We ran DFT (r2SCAN) on Cu2Mg2Sn2Sr (#166) and found that its absolute value of the nuclear quadrupole coupling constant of magnesium is 2.76 MHz, its highest-frequency Mg NQR line is 0.827 MHz, its electric field gradient Vzz at Cu is 3.46 ×10²¹ V/m², its quadrupole asymmetry parameter for copper is 0.00, its absolute value of the nuclear quadrupole coupling constant of copper is 18.4 MHz and its highest-frequency Cu NQR line is 9.19 MHz.

We ran DFT (r2SCAN) on LaPdGa2 (Cmmm) and found that its absolute value of the nuclear quadrupole coupling constant of palladium is 92.0 MHz and its highest-frequency Pd NQR line is 27.5 MHz.

We ran DFT (r2SCAN) on Ba6Ge2O (#14) and found that its absolute value of the nuclear quadrupole coupling constant of oxygen is 0.640 MHz and its highest-frequency O NQR line is 0.186 MHz.

When AlLa2Zn (#25) is calculated with DFT (r2SCAN), the absolute value of the nuclear quadrupole coupling constant of aluminum is 4.12 MHz and the highest-frequency Al NQR line is 1.21 MHz.

When B6Ba2FNa3O12 (#176) is calculated with DFT (r2SCAN), the absolute value of the nuclear quadrupole coupling constant of barium is 47.6 MHz, the highest-frequency Ba NQR line is 23.8 MHz, the electric field gradient Vzz at B is 2.51 ×10²¹ V/m², the quadrupole asymmetry parameter for boron is 0.72, the absolute value of the nuclear quadrupole coupling constant of boron is 2.47 MHz and the highest-frequency B NQR line is 1.34 MHz.

We ran DFT (r2SCAN) on GeInMg (#189) and found that its absolute value of the nuclear quadrupole coupling constant of indium is 49.2 MHz and its highest-frequency In NQR line is 7.65 MHz.

We ran DFT (r2SCAN) on stannite CuInS4Zn2 (#121) and found that its absolute value of the nuclear quadrupole coupling constant of zinc is 1.52 MHz, its highest-frequency Zn NQR line is 0.456 MHz, its electric field gradient Vzz at In is -1.25 ×10²¹ V/m², its quadrupole asymmetry parameter for indium is 0.00, its absolute value of the nuclear quadrupole coupling constant of indium is 23.4 MHz and its highest-frequency In NQR line is 3.90 MHz.

When Ta2Ni2Rh (P4/mbm) is calculated with DFT (r2SCAN), the absolute value of the nuclear quadrupole coupling constant of nickel is 27.9 MHz, the highest-frequency Ni NQR line is 14.1 MHz, the electric field gradient Vzz at Rh is 7.76 ×10²¹ V/m² and the quadrupole asymmetry parameter for rhodium is 0.00.

We ran DFT (r2SCAN) on Pd2AlSn4 (R-3m) and found that its absolute value of the nuclear quadrupole coupling constant of aluminum is 11.7 MHz and its highest-frequency Al NQR line is 3.50 MHz.

We ran DFT (r2SCAN) on Al2Au4ScZn (#166) and found that its absolute value of the nuclear quadrupole coupling constant of zinc is 3.84 MHz, its highest-frequency Zn NQR line is 1.15 MHz, its electric field gradient Vzz at Al is 1.89 ×10²¹ V/m², its quadrupole asymmetry parameter for aluminum is 0.00, its absolute value of the nuclear quadrupole coupling constant of aluminum is 6.70 MHz and its highest-frequency Al NQR line is 2.01 MHz.

When SrZn2Bi2 (Fmmm) is calculated with r2SCAN+rVV10, the absolute value of the nuclear quadrupole coupling constant of zinc is 16.9 MHz, the highest-frequency Zn NQR line is 5.06 MHz, the electric field gradient Vzz at Bi is -52.5 ×10²¹ V/m², the quadrupole asymmetry parameter for bismuth is 0.04, the absolute value of the nuclear quadrupole coupling constant of bismuth is 536 MHz and the highest-frequency Bi NQR line is 89.3 MHz.

We ran r2SCAN+U on K11LiMn4O16 (I-42m) and found that its absolute value of the nuclear quadrupole coupling constant of manganese is 3.27 MHz and its highest-frequency Mn NQR line is 0.886 MHz.

We ran DFT (r2SCAN) on Cu2Cr3TaS8 (Pmna) and found that its absolute value of the nuclear quadrupole coupling constant of tantalum is 224 MHz and its highest-frequency Ta NQR line is 44.1 MHz.

We ran DFT (r2SCAN) on Ga2TaZn (#123) and found that its absolute value of the nuclear quadrupole coupling constant of zinc is 13.6 MHz, its highest-frequency Zn NQR line is 4.07 MHz, its electric field gradient Vzz at Ga is 8.12 ×10²¹ V/m², its quadrupole asymmetry parameter for gallium is 0.35, its absolute value of the nuclear quadrupole coupling constant of gallium is 33.6 MHz and its highest-frequency Ga NQR line is 17.1 MHz.

We ran r2SCAN+rVV10 on C8H12BrN3O3S (#4) and found that its absolute value of the nuclear quadrupole coupling constant of bromine is 28.9 MHz and its highest-frequency Br NQR line is 15.4 MHz.

When B2BaO6Sr2 (#12) is calculated with DFT (r2SCAN), the absolute value of the nuclear quadrupole coupling constant of strontium is 46.3 MHz, the highest-frequency Sr NQR line is 7.72 MHz, the electric field gradient Vzz at B is 2.66 ×10²¹ V/m², the quadrupole asymmetry parameter for boron is 0.15, the absolute value of the nuclear quadrupole coupling constant of boron is 2.61 MHz and the highest-frequency B NQR line is 1.31 MHz.